Simulation summary

formula, system, method, remark, stable charge state q at E_F = E_V (GaN) [e], q (E_F at GaN CBM) [e]
"unsaturated bond on a Ga atom bonded to three N atoms, close to the interface of SiO₂ on the polar faces of GaN", "0.6 Å into the GaN from interface 1, the Ga face, (0001), of GaN against SiO2", HSE06 hybrid DFT, one site in one model; shallow levels aren't counted, 1, 0.00
N dangling bond (backed by three Ga) with S in place of the N near the interface of Al2SiO5 on GaN(0001), "1.2 Å into the GaN from interface 2, the N face, (000-1), of GaN against Al2SiO5", r2SCAN meta-GGA, one site in one model; shallow levels aren't counted, 1, 0.00
an N vacancy near the interface of pseudomorphic Al0.25Ga0.75N on GaN(0001), "4.2 Å into the GaN from interface 1, the Ga face, (0001), of GaN against Al0.25Ga0.75N, at a site bonded to 4 Ga", HISS, one site in one model; shallow levels aren't counted, 3, -1
vacant O site near the boundary between Al₂O₃ and GaN(0001), "3.2 Å into the amorphous Al2O3 from interface 2, the N face, (000-1), of GaN against Al2O3, at a site bonded to 3 Al", r2SCAN meta-GGA, one site in one model; shallow levels aren't counted; includes a wider rearrangement of the stack; a lower structure may be missing, 2, 1
an N vacancy near the interface of Si3N4 on the polar faces of GaN, "3.9 Å into the GaN from interface 1, the Ga face, (0001), of GaN against Si3N4, at a site bonded to 4 Ga", HSE06 hybrid DFT, one site in one model; shallow levels aren't counted, 3, -1